Simulation summary

Formula & Case & Functional & Remark & Ionization potential [eV] \\
\hline
bismuth trisulfide (Bi$_2$S$_3$) & isolated sheet, at the lattice parameters of Bi$_2$Se$_3$ & WC & - & 6.48 \\
ordered Bi$_2$Se$_{1.5}$S$_{1.5}$ & isolated sheet & GGA-PBEsol & - & 4.83 \\
WMoSe3Te & sheet & WC & doubtful & 5.32 \\
ordered In$_{0.5}$Ga$_{0.5}$Se & isolated sheet, under an in-plane biaxial strain of +3% & HSE06@PBE & - & 6.16 \\
LaOBiS$_2$ & isolated sheet & HSE06@PBE & - & 5.53 \\
ordered ZrSSe$_{0.5}$Te$_{0.5}$ & isolated sheet & r²SCAN & - & 5.89 \\
BiSbSeTe$_2$ & isolated sheet, under an in-plane biaxial strain of +1% & rVV10 & doubtful & 5.51 \\
GaGe$_2$SbS$_5$ & isolated sheet, at the lattice parameters of ScGe$_2$SbS$_5$ & GGA-PBE & doubtful & 5.37 \\
In3GaTe4 & sheet, -3% biaxial strain in its plane & GGA-PBE & doubtful & 5.30 \\
cadmium(II) selenide (CdSe) & isolated sheet & GGA-PBEsol & - & 5.08 \\
TiSnF8 & sheet, -1% biaxial strain in its plane & GGA-PBEsol & - & 10.39 \\
hafnium dioxide (HfO$_2$) & isolated sheet & GGA-PBE & - & 7.88 \\
ordered MoS$_{1.5}$Se$_{0.5}$ & isolated sheet & WC & doubtful & 5.90 \\
W2Se3S & sheet, +3% uniaxial strain along a shortest lattice vector & GGA-PBE & - & 5.25 \\
Sn$_2$HfS$_5$Se & isolated sheet, under an in-plane biaxial strain of -0.75% & SCAN & doubtful & 6.61 \\
ordered Sn$_{0.75}$Ge$_{0.25}$S$_{0.25}$Se$_{1.75}$ & isolated sheet, under an in-plane biaxial strain of +2% & PBE+D3(BJ) & doubtful & 6.26 \\